DFT results

According to DFT (PBEsol), the neutral point defect C_i in SrMgCu2 (P63/mmc) (cell size N_atoms = 32) has a density of states N(E) averaged over approximately E_F ± 0.4 eV of 0.466 states/eV per atom.
According to r2SCAN meta-GGA, TaNb6Pd (I4/mmm) has a density of states N(E) averaged over approximately E_F ± 0.4 eV of 0.868 states/eV per atom.
According to HISS, the neutral point defect Sn_i in Mg4GaSn3 (P4/mmm) (cell size N_atoms = 32) (remark: doubtful) has a density of states N(E) averaged over approximately E_F ± 0.4 eV of 0.368 states/eV per atom.
According to DFT (PBEsol), the neutral point defect V_Ca (next to 2 Ba, 4 Ca and 6 Sr) in Ba2Sr3Ca4 (C2/m) (cell size N_atoms = 36) has a density of states N(E) averaged over approximately E_F ± 0.4 eV of 1.459 states/eV per atom.
At the HSE06 hybrid DFT level, Hf3ZrO (P1) shows a density of states N(E) averaged over approximately E_F ± 0.4 eV of 0.421 states/eV per atom.
At the OFR2 level, the point defect Al_Ge in SrAgCuGe2 (I-4m2) (with 10% aluminum) shows a density of states N(E) averaged over approximately E_F ± 0.4 eV of 0.348 states/eV per atom.
According to r²SCAN+D3(BJ), Ba substituting for Sr (14-fold site) in Sr3Ag2 (R-3) (11.1% Ba) has a density of states N(E) averaged over approximately E_F ± 0.4 eV of 0.757 states/eV per atom.
At the HSE06 hybrid DFT level, the point defect Ti_Ta in Ta3Fe (Pm-3n) (1/24 substitution) shows a density of states N(E) averaged over approximately E_F ± 0.4 eV of 0.525 states/eV per atom.
At the TASK level, Ti3Ni2Au3 (P-62m) (remark: doubtful: the average over energy may be far from the value at the Fermi level itself, and can even change the other way) shows a density of states N(E) averaged over approximately E_F ± 0.4 eV of 0.708 states/eV per atom.
According to DFT (PBEsol), a neutral Al vacancy in SrYAl4 (F-43m) (24-atom cell) has a density of states N(E) averaged over approximately E_F ± 0.4 eV of 0.568 states/eV per atom.
According to r²SCAN+SOC, the point defect Ga_Nb in NbAu2 (P6/mmm) (1/9 substitution) has a density of states N(E) averaged over approximately E_F ± 0.4 eV of 0.438 states/eV per atom.
At the DFT (PBEsol) level, Sc6TeSe (Amm2) shows a density of states N(E) averaged over approximately E_F ± 0.4 eV of 1.098 states/eV per atom, a Voigt–Reuss–Hill shear modulus of 41.37 GPa, an E_VRH of 104.3 GPa, a max. Γ phonon freq. (computed cell) of 259.8 1/cm, an enthalpy of mixing ΔH_mix from the Cmcm end members Sc3Se and Sc3Te of 6.550 meV/atom and a Poisson's ratio ν_H in the Hill approximation of 0.261.
At the HSE06 hybrid DFT level, the point defect Zr_Ti (15-fold site) in Ti5Sn3 (P63/mcm) (1/20 substitution) shows a density of states N(E) averaged over approximately E_F ± 0.4 eV of 0.510 states/eV per atom.
According to DFT (PBEsol), the point defect Mn_Fe (site 2 of 3) in Fe3Pt4Ni (Pmma) (1/12 substitution) has a density of states N(E) averaged over approximately E_F ± 0.4 eV of 0.883 states/eV per atom, a spin polarization ratio near the Fermi energy of -26.22 %, a net spin magnetic moment per cell of 43.93 Bohr magnetons and a max. atomic spin moment m_s of 3.513 Bohr magnetons.
At the DFT-LDA level, the point defect Au_Zn (10-fold site) in ZrCu2Zn10 (P-1) (1/20 substitution) shows a density of states N(E) averaged over approximately E_F ± 0.4 eV of 0.314 states/eV per atom.
According to r2SCAN meta-GGA, the neutral point defect Sc_Rh in ScRhNi4 (F-43m) (cell size N_atoms = 24) has a density of states N(E) averaged over approximately E_F ± 0.4 eV of 1.020 states/eV per atom, a spin polarization ratio near the Fermi energy of -42.77 %, a net spin magnetic moment per cell of 7.457 Bohr magnetons and a max. atomic spin moment m_s of 0.532 Bohr magnetons.